Computed values

| compound | system | theory | remark | result |
|---|---|---|---|---|
| O-site N in amorphous Ga-Zn mixed oxide ([Ga]:[Zn] = 1:5) | fourfold oxygen site, Zn–O bonds of 1.93, 1.95, 1.95 and 2.02 Å before substitution, εF at the CBM, ½N₂ and ½O₂ as references | r2SCAN meta-GGA | a learned potential made the glass; not checked against measurements, and a related check on crystals missed; a single hole may be bound too weakly; one site in one model | formation energy of the defect in the 0 charge state 4.45 eV |
| interstitial F in a non-crystalline In-Ga-Zn mixed oxide (In:Ga:Zn = 5:1:6 by moles of metal) | averaged over sites, Fermi level at EC, chemical potential from ½F₂ | HISS | a learned potential made the glass; not checked against measurements | formation energy of the defect in the -1 charge state -3.60 eV |